First-principles data

Task: estimate the r2SCAN+rVV10 result for the band of the rock of CH3 bonded to C (the higher in wavenumber of 2 such; 2 modes per cell) at the reacting site after the step N-H* + Hf(MeCp)2Me(OMe) → N-Hf(MeCp)2(OMe)* + CH4 on β-phase Si3N4 (0001) surface with areal densities of 6.0 NH2/nm² and 6.0 NH/nm² (cell area 1.5 nm²) (remark: not checked against measurements; the product may have lower forms).
Answer: IIR per cell (E ⊥ surface) 3.2 km/mol

Q: What does PBEsol give for the band of the bend of GeH bonded to three Si (2 modes per cell) at the reacting site before the step I* + H* → HI(g) (at facing atoms of two dimer rows (Si-I and Ge-H)) on otherwise hydrogen-saturated 2×1 silicon (001) surface (cell area 2.4 nm²) (remark: not checked against measurements)?
A: The IIR per cell (E ⊥ surface) is 0.1 km/mol.

Q: What does PBEsol give for the band of the wag of SiH2 bonded to two O (mixed with the Si-O stretch of OH bonded to Si; one mode per cell) at the reacting site after the step O-SiH2I* + H2O → O-SiH2(OH)* + HI (earlier: SiH2I2 binds at O-H and loses I as HI) on α-cristobalite SiO2(101) with 4.9 single silanols per nm² (1.6 nm² cell) (remark: not checked against measurements; the product may have lower forms)?
A: The IIR per cell (E ⊥ surface) is 0.3 km/mol.

Q: What does r2SCAN+rVV10 give for the band of the antisymmetric Hf-O stretch of O bonded to two Hf (mixed with the skeletal bend at Hf bonded to seven O; one mode per cell) at the reacting site before the step (O)2HfCl2* + H2O → (O)2HfCl(OH)* + HCl (earlier: HfCl4 binds at O-H and loses Cl as HCl, then the grafted group loses Cl as HCl to another O-H) on hydroxylated monoclinic HfO2(-111), with 2.3 terminal OH and 2.3 bridging OH per nm² (1.3 nm² cell) (remark: not checked against measurements)?
A: The IIR per cell (E ⊥ surface) is 130 km/mol.

Q: What does PBEsol give for the band of the O-H stretch of hydrogen-bonded OH bonded to two Al (the 3rd highest in wavenumber of 3 such; one mode per cell) at the reacting site after the step O-H* + SiMe3Cl → O-SiMe3* + HCl on α-Al2O3(0001) (hydroxylated, bridging OH: 15.3 nm⁻²) (cell area 1.4 nm²) (remark: not checked against measurements; the product may have lower forms)?
A: The IIR per cell (E ⊥ surface) is 0.5 km/mol.

Q: What does PBEsol give for the band of the antisymmetric Ga-N stretch of NH bonded to three Ga (mixed with the skeletal bend at NH bonded to three Ga; one mode per cell) at the reacting site before the step H* + H* → H2(g) (at two bonded surface atoms (Ga-H and N-H)) on otherwise clean GaN(10-10) (cell area 1.3 nm²) (remark: not checked against measurements; less sure, as it couples to atoms that were held; rough, from few k-points)?
A: The per-cell infrared absorption intensity summed over x and y in the surface plane is 610 km/mol.

Q: What does PBEsol give for the band of the Al-N stretch of N bonded to Al and two C (mixed with the motion of the slab's own bonds; one mode per cell) at the reacting site after the step SiMe3(NMe2) → SiMe3* + NMe2* on bare AlN(10-10) (cell area 0.9 nm²) (remark: not checked against measurements; the product may have lower forms; rough, from few k-points)?
A: The per-cell infrared absorption intensity summed over x and y in the surface plane is 57 km/mol.

Q: What does r2SCAN+rVV10 give for the band of the rock of CH3 bonded to N (the highest in wavenumber of 3 such; one mode per cell) at the reacting site after the step Ge-H* + SiMe3(NMe2) → Ge-NMe2* + SiHMe3 on (2×1)-reconstructed Ge(100) surface with each dimer atom capped by a single H (cell area 1.3 nm²) (remark: not checked against measurements; this method's intensities are noisy on Si and Ge, and weak ones by twofold or more; the product may have lower forms)?
A: The IIR per cell (E ⊥ surface) is 0.9 km/mol.